Relaxed structures from a DFT study of Si on C's site near the interface of SiO2 on 4H-SiC(11-20)

They can include metastable forms and reference structures, such as a clean host or a free molecule. Learned potentials proposed many of the starting structures, and made any amorphous part.

A periodic cell (C79H4O57Si107, charge +2, net moment 2 μB), relaxed in HSE06:
247
Lattice="10.6618 0 0 0 10.0772 0 0.455 0.5969 26.1351" pbc="T T T"
C 8.116 2.112 0.521
Si 2.81 0.154 0.577
C 2.838 2.074 0.57
C 4.563 7.074 0.642
Si 6.355 7.62 0.644
C 6.43 9.518 0.59
Si 8.13 0.212 0.694
Si 1.036 2.635 0.746
Si 6.346 2.727 0.749
Si 4.585 5.187 0.699
C 10.063 7.22 0.734
C 1.092 9.512 0.728
C 0.946 4.53 0.773
C 6.348 4.596 0.811
Si 9.935 5.353 0.773
Si 1.186 7.668 0.872
Si 5.466 0.148 2.122
Si 9.032 2.729 2.113
C 3.693 9.611 2.145
Si 0.134 0.173 2.188
C 5.474 2.035 2.244
C 0.131 2.055 2.249
Si 3.713 2.668 2.15
C 3.696 4.55 2.226
C 7.283 7.108 2.212
Si 3.733 7.708 2.215
Si 9.058 7.77 2.213
C 9.027 9.657 2.216
C 9.039 4.619 2.262
Si 1.924 5.161 2.269
Si 7.264 5.224 2.289
C 1.998 7.031 2.363
Si 2.813 0.167 3.654
Si 8.137 0.198 3.724
C 2.805 2.055 3.717
C 8.145 2.088 3.71
Si 4.593 5.199 3.748
Si 6.393 7.73 3.74
C 1.044 9.609 3.74
C 6.37 9.615 3.702
Si 1.022 2.682 3.767
Si 6.366 2.684 3.753
C 1.028 4.561 3.809
C 6.36 4.572 3.802
Si 9.922 5.212 3.787
C 4.625 7.097 3.755
C 9.928 7.113 3.774
Si 1.045 7.715 3.797
Si 0.121 0.174 5.25
Si 5.49 0.178 5.239
Si 3.704 2.695 5.242
C 3.71 9.605 5.203
C 0.136 2.058 5.311
C 5.475 2.064 5.303
Si 9.024 2.699 5.268
C 3.694 4.571 5.293
C 9.029 4.582 5.323
Si 1.917 5.199 5.319
Si 7.257 5.209 5.31
C 1.93 7.098 5.34
C 7.266 7.103 5.297
Si 3.704 7.706 5.266
Si 9.037 7.727 5.294
C 9.03 9.618 5.269
Si 2.686 0.255 6.545
Si 8.189 0.178 6.805
C 2.792 2.097 6.801
C 8.145 2.067 6.83
Si 6.376 2.7 6.821
Si 4.602 5.149 6.813
C 4.616 7.052 6.795
Si 1.025 7.715 6.846
Si 6.391 7.713 6.828
C 0.992 9.613 6.835
C 6.415 9.61 6.78
Si 0.994 2.699 6.852
C 1.019 4.578 6.863
C 6.375 4.574 6.857
Si 9.902 5.214 6.855
C 9.914 7.111 6.852
Si 5.764 0.256 8.346
Si 10.791 0.192 8.408
C 5.491 2.098 8.389
C 10.795 2.08 8.413
Si 3.674 2.67 8.39
Si 9.013 2.699 8.388
C 3.692 4.578 8.392
C 9.022 4.585 8.396
Si 1.881 5.161 8.412
Si 7.25 5.209 8.399
C 1.883 7.082 8.406
C 7.253 7.107 8.382
Si 3.711 7.335 8.359
Si 9.032 7.734 8.391
Si 3.65 9.591 8.424
C 9.018 9.627 8.383
C 8.125 2.072 9.934
C 6.368 4.583 9.945
Si 9.898 5.223 9.939
C 4.603 7.077 9.944
C 9.91 7.116 9.933
Si 6.384 7.719 9.927
C 2.764 2.121 9.952
Si 0.982 2.717 9.983
Si 6.356 2.703 9.973
C 1.011 4.594 9.963
Si 4.593 5.16 9.971
Si 1.014 7.736 9.97
C 0.932 9.633 9.994
C 6.364 9.618 9.952
Si 8.161 10.26 9.951
Si 2.643 0.261 10.2
C 5.434 2.085 11.494
C 10.758 2.093 11.537
Si 3.66 2.709 11.49
Si 8.991 2.708 11.494
C 3.688 4.581 11.494
C 9.025 4.593 11.47
Si 1.917 5.223 11.507
Si 7.252 5.219 11.495
C 1.918 7.118 11.481
C 7.27 7.114 11.459
Si 3.685 7.722 11.478
Si 9.04 7.741 11.488
C 8.976 9.627 11.499
Si 5.429 10.276 11.499
Si 10.729 10.272 11.539
C 3.665 9.616 11.579
C 2.721 2.048 12.949
C 4.639 7.053 12.927
C 8.072 2.061 13.013
C 6.369 4.584 13.034
Si 4.592 5.178 13.047
Si 9.941 5.245 12.995
C 9.945 7.127 13.018
Si 1.06 7.758 13.05
Si 6.372 7.754 12.982
C 0.979 9.636 13.045
C 6.284 9.645 13.018
Si 8.058 10.242 13.033
Si 1.003 2.74 13.099
Si 6.322 2.703 13.069
C 1.072 4.636 13.067
Si 2.745 10.249 13.104
Si 3.848 7.699 14.439
Si 3.562 2.615 14.476
Si 8.966 2.748 14.469
C 9.027 4.625 14.492
Si 7.28 5.315 14.519
C 7.253 7.173 14.514
C 8.971 9.57 14.5
C 5.348 2.057 14.59
C 10.71 2.053 14.617
C 3.716 4.515 14.611
Si 1.985 5.343 14.626
C 2.066 7.222 14.555
Si 9.01 7.713 14.552
C 3.692 9.541 14.576
Si 5.428 10.236 14.626
Si 10.677 10.233 14.554
H 8.477 9.937 15.408
H 2.861 2.092 15.664
O 4.761 7.265 15.747
O 0.948 5.065 15.836
O 5.454 2.707 15.881
O 6.425 5.015 15.868
Si 10.007 5.325 15.939
O 9.695 6.933 15.859
O 3.071 9.448 15.888
O 0.567 9.479 15.882
O 6.2 9.472 15.851
O 8.443 2.354 15.98
O 0.32 2.455 15.995
Si 4.98 4.299 16.022
Si 6.291 7.827 16.002
Si 1.77 8.404 16.014
Si 9.673 2.818 16.967
O 9.586 4.437 17.23
O 4.34 4.62 17.444
O 6.945 7.487 17.437
O 1.621 7.584 17.373
O 9.69 2.071 18.353
Si 7.155 8.126 18.932
Si 4.532 4.268 19.007
Si 1.706 7.782 18.979
O 8.593 8.878 18.976
O 5.832 9.039 19.137
O 3.286 8.02 19.221
O 4.014 2.784 19.268
O 6.096 4.336 19.371
O 0.612 8.916 19.355
O 3.683 10.414 19.62
Si 9.306 2.111 19.922
O 3.697 5.285 19.906
O 1.37 6.47 19.866
Si 4.386 9.011 19.854
Si 9.819 9.208 20.005
O 7.757 2.463 20.126
Si 3.299 1.736 20.238
O 1.715 2.014 20.247
O 7.196 7.086 20.153
O 9.668 0.657 20.469
Si 6.873 3.7 20.642
O 10.158 3.193 20.753
Si 2.435 5.695 20.818
Si 0.985 2.976 21.316
O 7.743 4.864 21.323
O 1.712 4.407 21.443
O 9.716 8.397 21.387
O 4.585 8.636 21.41
Si 7.176 6.345 21.587
O 3.729 1.781 21.791
O 5.824 3.238 21.756
O 3.014 6.602 22.031
O 5.657 6.348 22.156
Si 4.409 7.352 22.372
Si 5.009 2.201 22.654
O 8.104 6.994 22.742
O 1.02 2.285 22.793
Si 8.988 8.339 22.814
O 5.909 0.92 22.989
O 8.001 9.567 23.149
Si 7.2 0.656 23.914
O 8.091 2.012 23.944
O 4.421 7.869 23.902
O 4.544 2.889 24.033
O 10.137 8.261 23.963
O 10.055 3.767 24.06
Si 0.868 3.121 24.158
O 2.227 4.014 24.357
O 7.603 4.547 24.446
Si 8.658 3.295 24.738
Si 3.651 3.663 25.102
Si 3.97 8.34 25.355
Si 10.316 8.969 25.388
O 6.492 10.469 25.383
O 4.33 5.084 25.531
Si 7.785 5.787 25.496
O 7.466 7.406 25.469
O 0.986 9.936 25.525
O 3.877 9.977 25.454
O 9.173 10.107 25.529
O 0.772 2.441 25.635
H 6.021 2.877 25.729
O 9.39 5.641 25.685
O 2.489 7.73 25.706
H 1.925 5.524 26.035

A periodic cell (C79H4O57Si107, charge +3, net moment 1 μB), relaxed in HSE06:
247
Lattice="10.6618 0 0 0 10.0772 0 0.455 0.5969 26.1351" pbc="T T T"
C 8.115 2.113 0.52
Si 2.808 0.156 0.575
C 2.837 2.075 0.57
C 4.562 7.075 0.642
Si 6.353 7.621 0.641
C 6.429 9.519 0.588
Si 8.129 0.213 0.691
Si 1.036 2.638 0.745
Si 6.345 2.728 0.746
Si 4.584 5.189 0.695
C 10.062 7.221 0.735
C 1.09 9.514 0.728
C 0.945 4.532 0.773
C 6.347 4.596 0.809
Si 9.934 5.354 0.77
Si 1.184 7.67 0.871
Si 5.465 0.15 2.119
Si 3.713 2.67 2.146
Si 9.031 2.731 2.109
C 3.692 9.612 2.147
Si 0.131 0.176 2.184
C 5.472 2.037 2.244
C 0.13 2.057 2.25
C 3.695 4.552 2.226
C 7.281 7.109 2.212
Si 3.731 7.709 2.212
Si 9.056 7.772 2.21
C 9.025 9.659 2.216
C 9.037 4.62 2.262
Si 1.923 5.164 2.266
Si 7.262 5.226 2.285
C 1.996 7.034 2.364
Si 2.809 0.171 3.65
Si 8.135 0.201 3.721
C 2.803 2.057 3.718
C 8.144 2.09 3.71
Si 6.365 2.687 3.749
Si 4.592 5.202 3.743
Si 6.392 7.732 3.737
C 1.043 9.611 3.742
C 6.368 9.617 3.703
Si 1.02 2.686 3.764
C 1.026 4.563 3.81
C 6.359 4.574 3.802
Si 9.92 5.215 3.784
C 4.623 7.099 3.755
C 9.927 7.115 3.774
Si 1.043 7.717 3.794
Si 0.116 0.179 5.243
Si 5.489 0.181 5.236
Si 3.704 2.699 5.237
C 3.708 9.607 5.21
C 0.134 2.061 5.314
C 5.474 2.067 5.304
Si 9.021 2.702 5.265
C 3.692 4.573 5.294
C 9.028 4.585 5.324
Si 1.915 5.202 5.315
Si 7.256 5.211 5.306
C 1.928 7.101 5.341
C 7.266 7.105 5.297
Si 3.702 7.707 5.262
Si 9.035 7.729 5.291
C 9.028 9.62 5.272
Si 2.67 0.266 6.53
Si 8.187 0.181 6.803
C 2.788 2.101 6.803
C 8.143 2.069 6.833
Si 0.99 2.706 6.85
Si 6.374 2.702 6.817
Si 4.602 5.152 6.807
C 4.617 7.053 6.793
Si 1.024 7.718 6.842
Si 6.391 7.715 6.823
C 0.988 9.617 6.839
C 6.414 9.612 6.781
C 1.018 4.583 6.864
C 6.374 4.576 6.858
Si 9.9 5.218 6.851
C 9.913 7.114 6.854
Si 5.759 0.252 8.345
Si 10.788 0.198 8.406
C 5.486 2.098 8.392
C 10.792 2.085 8.416
Si 3.671 2.675 8.384
Si 9.011 2.704 8.384
C 3.691 4.581 8.393
C 9.021 4.589 8.398
Si 1.881 5.168 8.408
Si 7.25 5.214 8.391
C 1.884 7.089 8.408
C 7.252 7.111 8.384
Si 3.715 7.348 8.352
Si 9.031 7.738 8.388
Si 3.646 9.598 8.409
C 9.017 9.631 8.387
C 8.124 2.075 9.941
C 6.367 4.586 9.945
Si 9.897 5.23 9.934
C 4.604 7.08 9.944
C 9.91 7.122 9.936
Si 6.384 7.724 9.923
C 2.756 2.129 9.954
Si 0.976 2.726 9.978
Si 6.357 2.708 9.957
C 1.009 4.602 9.965
Si 4.592 5.17 9.961
Si 1.014 7.743 9.965
C 0.93 9.64 9.997
C 6.369 9.622 9.958
Si 8.161 10.261 9.951
Si 2.639 0.269 10.186
C 5.425 2.085 11.49
C 10.756 2.099 11.547
Si 3.654 2.721 11.473
Si 8.985 2.715 11.49
C 3.687 4.59 11.494
C 9.025 4.597 11.475
Si 1.915 5.234 11.5
Si 7.256 5.226 11.48
C 1.919 7.126 11.483
C 7.272 7.118 11.462
Si 3.685 7.73 11.468
Si 9.045 7.746 11.487
C 8.98 9.633 11.505
Si 5.431 10.272 11.493
Si 10.732 10.276 11.539
C 3.666 9.624 11.574
C 4.64 7.067 12.929
C 2.734 2.056 12.952
C 8.05 2.061 13.032
Si 6.316 2.726 13.008
C 6.362 4.588 13.033
Si 4.593 5.197 13.027
Si 9.944 5.253 12.995
C 9.949 7.133 13.023
Si 6.38 7.748 12.984
Si 1.064 7.77 13.046
C 0.987 9.646 13.049
C 6.292 9.644 13.022
Si 8.067 10.238 13.036
Si 0.992 2.752 13.1
C 1.077 4.646 13.069
Si 2.753 10.252 13.099
Si 3.861 7.702 14.447
Si 3.511 2.67 14.466
Si 8.966 2.754 14.477
C 9.035 4.628 14.493
Si 7.295 5.308 14.513
C 7.255 7.16 14.522
C 8.975 9.571 14.508
C 10.71 2.058 14.618
C 3.721 4.532 14.61
Si 1.972 5.368 14.622
C 2.076 7.244 14.558
Si 9.015 7.712 14.559
C 3.701 9.566 14.593
Si 5.475 10.192 14.638
Si 10.682 10.237 14.556
C 5.379 2.032 14.665
H 8.49 9.939 15.42
H 2.887 2.109 15.678
O 0.954 5.076 15.838
O 4.768 7.243 15.753
O 5.459 2.678 15.856
O 6.442 4.949 15.86
Si 10.009 5.33 15.95
O 9.7 6.936 15.864
O 6.217 9.442 15.875
O 0.581 9.497 15.887
O 3.084 9.467 15.889
O 8.44 2.36 15.985
O 0.317 2.465 15.992
Si 4.958 4.355 16.022
Si 6.306 7.796 16.024
Si 1.776 8.418 16.028
Si 9.674 2.818 16.98
O 9.588 4.438 17.233
O 4.326 4.582 17.445
O 6.955 7.436 17.448
O 1.631 7.585 17.373
O 9.691 2.062 18.355
Si 7.161 8.094 18.947
Si 4.527 4.26 19.03
Si 1.705 7.779 18.988
O 8.594 8.853 18.972
O 5.835 9.005 19.12
O 3.28 8.033 19.217
O 3.962 2.798 19.283
O 6.097 4.305 19.353
O 0.604 8.906 19.351
O 3.733 10.423 19.608
Si 9.308 2.098 19.93
O 3.719 5.321 19.894
O 1.375 6.459 19.862
Si 4.396 9.002 19.855
Si 9.813 9.191 20.01
O 7.757 2.451 20.122
O 7.197 7.06 20.166
Si 3.29 1.716 20.253
O 1.7 1.956 20.26
O 9.659 0.641 20.466
Si 6.869 3.683 20.641
O 10.165 3.182 20.75
Si 2.444 5.687 20.816
Si 0.99 2.951 21.316
O 7.732 4.844 21.33
O 1.746 4.371 21.407
O 9.71 8.379 21.389
O 4.592 8.621 21.406
Si 7.174 6.325 21.607
O 5.798 3.222 21.732
O 3.718 1.759 21.804
O 3.011 6.592 22.033
O 5.653 6.334 22.167
Si 4.407 7.343 22.377
Si 5.003 2.19 22.658
O 1.018 2.28 22.798
O 8.106 6.979 22.753
Si 8.986 8.329 22.82
O 5.911 0.916 22.987
O 7.999 9.558 23.148
Si 7.202 0.651 23.913
O 8.091 2.009 23.941
O 4.417 7.87 23.902
O 4.545 2.891 24.03
O 10.139 8.258 23.964
O 10.053 3.767 24.058
Si 0.865 3.12 24.16
O 2.224 4.014 24.355
O 7.599 4.545 24.445
Si 8.656 3.293 24.734
Si 3.65 3.664 25.099
Si 3.968 8.342 25.355
Si 10.315 8.97 25.387
O 6.492 10.469 25.383
O 4.328 5.085 25.529
Si 7.784 5.787 25.493
O 7.465 7.406 25.468
O 0.985 9.938 25.526
O 3.877 9.978 25.456
O 9.172 10.106 25.528
O 0.768 2.442 25.638
H 6.018 2.875 25.729
O 9.388 5.641 25.683
O 2.488 7.731 25.707
H 1.924 5.526 26.034

A periodic cell (C159H8O114Si213, charge +2, net moment 2 μB), relaxed in HSE06:
494
Lattice="10.6618 10.0772 0 -10.6618 10.0772 0 0.455 0.5969 26.1351" pbc="T T T"
C -2.554 12.19 0.536
C 8.11 12.191 0.534
C -4.244 9.52 0.612
C 6.425 9.518 0.605
Si -7.857 10.228 0.622
Si 2.802 10.231 0.593
C -7.832 12.15 0.59
C 2.831 12.153 0.582
Si 4.577 5.184 0.719
C -6.107 7.076 0.663
C 4.556 7.074 0.653
C -0.607 7.221 0.748
Si -4.316 7.621 0.665
Si 6.349 7.618 0.66
C 1.082 9.514 0.742
Si -2.544 10.287 0.718
Si 8.127 10.288 0.713
Si 4.577 15.267 0.723
C -0.605 17.296 0.745
Si 1.029 2.633 0.766
C 0.938 4.53 0.785
C -4.321 4.596 0.827
Si -0.735 5.352 0.792
C -9.577 9.511 0.751
Si 1.029 12.714 0.764
Si -4.327 12.802 0.772
Si 6.339 12.805 0.767
C 0.94 14.608 0.787
C -4.321 14.672 0.827
Si -0.734 15.429 0.792
Si 1.178 7.669 0.888
Si 1.181 17.745 0.894
Si -1.635 2.728 2.133
Si 5.459 10.225 2.141
Si -1.639 12.805 2.136
Si 0.134 0.17 2.218
C 3.688 4.548 2.24
C -3.387 7.108 2.227
C 7.278 7.106 2.223
Si -6.937 7.712 2.247
Si 3.725 7.707 2.231
Si -1.613 7.771 2.233
C -6.983 9.613 2.196
C 3.684 9.612 2.157
C -1.647 9.658 2.235
C 9.023 9.656 2.229
Si -5.211 10.224 2.156
Si 0.123 10.249 2.208
Si -6.961 12.739 2.18
Si 3.706 12.748 2.17
C 3.69 14.628 2.244
Si -1.607 17.847 2.231
C 0.124 2.054 2.263
C -1.63 4.619 2.275
Si -3.406 5.226 2.309
Si 1.916 5.159 2.285
C -5.197 12.111 2.261
C 0.124 12.132 2.261
C 5.467 12.112 2.257
C -1.629 14.695 2.276
Si 1.917 15.239 2.289
Si -3.406 15.299 2.309
C 1.99 7.031 2.374
C 1.991 17.107 2.378
C -4.306 9.615 3.725
C 6.367 9.615 3.713
Si -7.853 10.239 3.742
Si 2.803 10.247 3.672
Si 8.141 10.273 3.746
C -7.865 12.13 3.737
C 2.799 12.136 3.731
C -2.525 12.164 3.723
C 8.14 12.165 3.72
Si 1.018 2.676 3.787
C -4.309 4.574 3.816
C 1.02 4.559 3.819
Si -0.747 5.212 3.804
Si 4.584 5.19 3.768
C -6.045 7.101 3.777
C -0.743 7.114 3.787
C 4.62 7.093 3.763
Si -4.28 7.733 3.763
Si 1.036 7.716 3.813
Si 6.389 7.728 3.755
C -9.623 9.606 3.759
C 1.03 9.61 3.756
Si -2.542 10.273 3.751
Si -4.309 12.755 3.78
Si 1.014 12.76 3.786
Si 6.361 12.764 3.769
C -4.308 14.645 3.816
C 1.023 14.637 3.823
Si -0.745 15.289 3.805
Si 4.584 15.283 3.775
C -0.737 17.188 3.783
Si 1.044 17.795 3.821
C 3.703 9.604 5.208
C 0.134 2.056 5.322
Si -1.636 2.696 5.28
C -1.641 4.582 5.332
C 3.687 4.556 5.304
Si -3.416 5.215 5.33
Si 1.915 5.191 5.332
C -3.407 7.107 5.313
C 1.927 7.094 5.346
C 7.266 7.1 5.304
Si -6.958 7.723 5.307
Si -1.64 7.73 5.312
Si 3.699 7.706 5.275
C -6.97 9.612 5.293
C -1.662 9.621 5.298
C 9.041 9.621 5.281
Si -10.507 10.243 5.296
Si -5.195 10.24 5.282
Si 0.098 10.251 5.272
Si 5.483 10.258 5.25
C -5.194 12.132 5.317
C 0.128 12.135 5.324
C 5.469 12.144 5.312
Si -6.976 12.742 5.282
Si -1.649 12.771 5.289
Si 3.699 12.787 5.262
C -1.636 14.656 5.334
C 3.693 14.662 5.316
Si -3.409 15.278 5.327
Si 1.915 15.286 5.337
Si -1.623 17.807 5.308
C 1.926 17.177 5.351
Si 2.679 10.33 6.556
Si 4.602 5.142 6.816
C 4.616 7.049 6.794
C -6.075 7.101 6.847
Si -4.301 7.728 6.846
Si 6.39 7.71 6.833
C -9.636 9.617 6.85
C -4.31 9.616 6.835
C 0.984 9.61 6.839
C 6.411 9.609 6.785
Si -7.857 10.241 6.836
Si -2.537 10.248 6.844
Si 8.19 10.256 6.808
C -7.864 12.139 6.833
C -2.528 12.14 6.841
C 8.135 12.146 6.833
C 2.788 12.171 6.808
Si 6.367 12.792 6.829
Si 1.018 2.674 6.858
C -4.304 4.588 6.866
C 1.018 4.566 6.866
Si -0.758 5.207 6.861
C -0.75 7.105 6.856
Si 1.019 7.713 6.851
Si -4.306 12.748 6.853
Si 0.993 12.786 6.864
C -4.292 14.637 6.865
C 1.023 14.661 6.876
Si -0.753 15.292 6.863
Si 4.579 15.288 6.856
C -0.744 17.187 6.855
Si 1.035 17.805 6.87
C 0.128 2.066 8.407
Si -1.644 2.695 8.386
C -1.641 4.581 8.396
C 3.693 4.588 8.391
Si -3.415 5.216 8.401
Si 1.884 5.153 8.409
C -3.41 7.108 8.385
C 1.882 7.077 8.406
C 7.254 7.102 8.381
Si 3.709 7.324 8.358
Si -6.965 7.727 8.38
Si -1.638 7.732 8.394
C -6.977 9.615 8.379
C -1.649 9.622 8.388
Si 3.654 9.582 8.422
C 9.019 9.623 8.38
Si -5.202 10.243 8.38
Si 0.117 10.267 8.409
Si 5.766 10.338 8.351
C -5.201 12.141 8.396
C 0.13 12.154 8.415
C 5.488 12.174 8.392
Si -6.98 12.75 8.376
Si -1.654 12.77 8.391
Si 3.672 12.759 8.392
C 3.69 14.643 8.396
C -1.639 14.659 8.396
Si -3.412 15.277 8.399
Si 1.912 15.29 8.412
C 1.921 17.183 8.404
Si -1.627 17.808 8.389
Si 0.143 20.328 8.391
C -4.302 4.589 9.942
Si -0.755 5.211 9.932
C -6.072 7.101 9.904
C -0.746 7.106 9.93
C 4.608 7.074 9.941
Si -4.298 7.731 9.921
Si 6.389 7.716 9.922
C -9.648 9.626 9.935
C -4.321 9.62 9.921
Si -7.868 10.243 9.921
Si -2.548 10.249 9.93
Si 8.171 10.259 9.94
C -7.875 12.139 9.906
C -2.541 12.144 9.931
C 8.123 12.147 9.929
Si -4.317 12.754 9.945
C -4.293 14.648 9.94
Si -0.753 15.298 9.931
Si 4.581 15.289 9.938
C -0.742 17.191 9.925
Si 1.034 17.811 9.938
Si 1.01 2.681 9.96
C 1.021 4.572 9.956
Si 4.597 5.152 9.962
Si 1.015 7.732 9.965
C 0.936 9.627 9.988
C 6.371 9.615 9.95
C 2.765 12.193 9.951
Si 0.986 12.801 9.976
Si 6.355 12.791 9.968
C 1.02 14.675 9.953
Si 2.647 10.338 10.195
C -3.388 7.11 11.449
Si -6.959 7.719 11.437
Si -6.998 12.749 11.446
C 0.11 2.083 11.518
Si -1.658 2.699 11.477
C -1.632 4.585 11.463
C 3.69 4.559 11.477
Si -3.408 5.218 11.48
Si 1.924 5.209 11.492
C 1.924 7.108 11.474
C 7.28 7.109 11.451
Si -1.623 7.74 11.475
Si 3.689 7.717 11.469
C -6.987 9.609 11.459
C -1.691 9.625 11.48
C 9.015 9.624 11.47
Si -5.224 10.254 11.463
Si 0.062 10.269 11.526
Si 5.434 10.274 11.49
C -5.22 12.147 11.485
C 0.098 12.167 11.53
C 5.437 12.159 11.489
Si -1.672 12.777 11.478
Si 3.664 12.794 11.478
C -1.631 14.664 11.462
C 3.695 14.662 11.478
Si -3.405 15.286 11.48
Si 1.924 15.302 11.492
C 1.927 17.191 11.466
Si -1.607 17.814 11.47
Si 0.13 20.34 11.485
C 3.67 9.611 11.574
C -6.015 7.048 12.906
C 4.646 7.043 12.916
C -7.933 12.115 12.919
C 2.726 12.123 12.941
C -4.287 4.579 13.026
Si -0.716 5.239 12.981
Si 4.595 5.162 13.026
C -0.713 7.121 13.01
Si -4.284 7.749 12.965
Si 6.381 7.747 12.968
Si 1.064 7.753 13.037
C -4.373 9.637 12.998
C 0.982 9.631 13.035
C 6.301 9.639 13.002
Si -7.899 10.236 12.998
Si -2.601 10.234 13.012
Si 8.082 10.236 13.003
C -2.587 12.132 13.005
C 8.081 12.132 12.999
Si -4.34 12.769 13.048
C -4.288 14.653 13.024
Si -0.714 15.316 12.98
Si 4.597 15.253 13.024
C -0.708 17.197 13.006
Si 1.074 17.828 13.022
C 0.997 19.703 13.015
Si 1.013 2.728 13.074
C 1.077 4.627 13.056
Si 2.749 10.246 13.093
Si 1.006 12.814 13.086
Si 6.33 12.776 13.056
C 1.078 14.708 13.058
Si -6.807 7.694 14.406
Si 3.855 7.692 14.425
Si -7.099 12.677 14.445
Si -1.686 2.74 14.451
C -1.63 4.619 14.481
Si -3.379 5.312 14.506
C -3.407 7.17 14.506
C 2.073 7.216 14.546
C 7.262 7.167 14.504
Si -1.649 7.708 14.539
C -6.957 9.534 14.496
C -1.687 9.565 14.488
C 8.986 9.564 14.473
Si 0.019 10.227 14.539
Si 10.694 10.226 14.519
Si 3.569 12.689 14.461
Si -1.693 12.819 14.455
C -1.629 14.697 14.482
Si -3.378 15.385 14.504
C 2.073 17.294 14.537
Si -1.641 17.785 14.533
C 0.057 2.046 14.598
C 3.719 4.503 14.596
Si 1.99 5.334 14.609
C 3.702 9.535 14.562
Si -5.229 10.23 14.589
Si 5.442 10.231 14.608
C -5.312 12.126 14.572
C 0.051 12.125 14.608
C 5.356 12.129 14.578
C 3.723 14.589 14.599
Si 1.99 15.417 14.61
H -2.184 9.934 15.393
H 8.496 9.938 15.379
H -7.798 12.165 15.638
O -5.907 7.275 15.735
O 4.768 7.263 15.739
H 2.877 12.167 15.655
O 0.955 5.064 15.826
O -7.614 9.489 15.799
O -4.469 9.475 15.834
O 6.21 9.468 15.84
O 0.956 15.143 15.828
O -0.962 17.008 15.849
O -4.232 5.017 15.862
Si -0.65 5.321 15.921
O -0.965 6.929 15.852
O 3.081 9.444 15.878
O 0.574 9.477 15.872
O -5.196 12.774 15.865
O 5.466 12.782 15.871
O -4.235 15.088 15.857
Si -0.649 15.4 15.921
O 0.555 19.548 15.863
O 0.33 2.446 15.981
Si -4.374 7.832 15.983
Si 6.3 7.823 15.985
Si 1.779 8.403 15.997
O -2.214 12.43 15.972
O 8.453 12.424 15.966
O 0.325 12.526 15.99
Si -5.677 14.361 16
Si 4.986 14.373 16.004
Si 1.778 18.493 15.972
Si -0.977 2.815 16.947
Si -0.984 12.898 16.952
O -1.065 4.433 17.217
O -1.067 14.516 17.219
O 4.353 4.604 17.431
O -3.728 7.5 17.431
O 6.947 7.489 17.431
O 1.628 7.594 17.369
O 4.351 14.69 17.433
O 1.657 17.695 17.354
O -0.968 2.077 18.342
O -0.976 12.159 18.347
Si -3.51 8.126 18.926
Si 7.157 8.121 18.925
Si 1.704 7.793 18.97
O -2.071 8.878 18.982
O 8.592 8.88 18.982
Si -6.125 14.357 18.998
Si 4.538 14.358 18.998
Si 1.715 17.875 18.958
O 5.836 9.033 19.144
O -7.374 8.043 19.232
O 3.278 8.046 19.228
O -4.823 9.047 19.151
O -6.667 12.889 19.293
O 3.989 12.891 19.288
O 0.61 18.995 19.347
O 0.605 8.92 19.356
O -4.563 14.413 19.376
O 6.101 14.406 19.368
O -6.954 10.437 19.623
O 3.716 10.438 19.623
O 1.382 16.555 19.839
Si -1.346 2.122 19.911
O 3.712 5.322 19.882
O 1.374 6.479 19.859
Si -6.27 9.026 19.865
Si 4.39 9.022 19.859
Si -1.352 12.2 19.916
O 3.723 15.401 19.89
Si -0.847 9.216 20.008
Si -0.84 19.292 20.004
O -3.472 7.082 20.146
O 7.201 7.078 20.146
O -2.901 12.55 20.135
O 7.767 12.549 20.13
O 1.713 1.997 20.264
Si -7.361 11.823 20.254
Si 3.301 11.824 20.252
O 1.712 12.073 20.263
O -0.994 10.746 20.462
O 9.675 10.745 20.459
Si 6.874 13.78 20.645
O -0.493 3.206 20.741
O -0.495 13.283 20.744
Si -3.792 13.781 20.651
Si 2.448 5.705 20.802
Si 2.449 15.788 20.797
Si 0.989 2.982 21.318
O -2.929 4.872 21.331
Si 0.99 13.062 21.314
O -2.926 14.946 21.336
O 1.739 4.404 21.418
O -0.946 8.417 21.398
O 4.582 8.649 21.417
O -6.08 8.654 21.423
O 1.736 14.487 21.41
O -0.937 18.494 21.395
Si -3.494 6.355 21.588
Si -3.485 16.431 21.589
O -6.935 11.86 21.808
O 3.728 11.864 21.806
O -4.844 13.316 21.76
O 5.822 13.313 21.754
O 3.017 6.607 22.024
O 3.011 16.693 22.021
O -5.011 6.367 22.162
O 5.659 6.366 22.159
Si -6.261 7.369 22.384
Si 4.406 7.364 22.379
O -2.561 7.007 22.735
Si -5.655 12.284 22.672
Si 5.009 12.286 22.669
O -2.552 17.086 22.734
O 1.013 2.305 22.799
Si -1.678 8.352 22.825
O 1.017 12.388 22.797
Si -1.67 18.432 22.822
O -4.754 11.005 23.006
O 5.908 11.007 23.005
O -2.668 9.577 23.158
O 7.999 9.579 23.151
O -6.26 7.881 23.914
O 4.406 7.875 23.909
Si -3.466 10.74 23.937
Si 7.2 10.74 23.932
O -0.534 8.271 23.976
O -2.574 12.095 23.958
O 8.089 12.098 23.956
O -6.122 12.976 24.044
O 4.541 12.985 24.039
O -0.526 18.352 23.973
O -0.613 3.772 24.072
O -0.615 13.848 24.073
Si 0.864 3.13 24.174
Si 0.864 13.211 24.171
O 2.226 4.017 24.365
O 2.225 14.101 24.363
O -3.063 4.553 24.46
O -3.063 14.628 24.459
Si -2.008 3.301 24.76
Si -2.009 13.376 24.762
Si 3.645 3.66 25.127
Si 3.646 13.746 25.121
Si -6.699 8.344 25.381
Si 3.962 8.341 25.371
Si -0.359 8.971 25.409
O -4.176 10.473 25.4
O 6.489 10.469 25.395
Si -0.35 19.051 25.407
O 4.324 5.084 25.545
Si -2.886 5.789 25.518
O -3.207 7.408 25.483
O 7.457 7.404 25.479
O 0.971 9.942 25.539
O -6.786 9.979 25.492
O 3.868 9.979 25.465
O -1.505 10.106 25.545
O 9.162 10.108 25.538
O 4.324 15.167 25.547
Si -2.885 15.862 25.518
O 0.977 20.022 25.546
O 0.767 2.445 25.645
O 0.771 12.524 25.642
O -1.28 5.644 25.699
O 2.478 7.735 25.715
H -4.646 12.96 25.745
H 6.017 12.96 25.743
O -1.279 15.717 25.7
O 2.479 17.813 25.718
H 1.917 5.524 26.048
H 1.919 15.604 26.051
